DFT results

With GGA-PBEsol, we obtain for monoclinic LaO<sub>2</sub> in C2/m, monoclinic a bulk modulus B<sub>0</sub> of 131 GPa.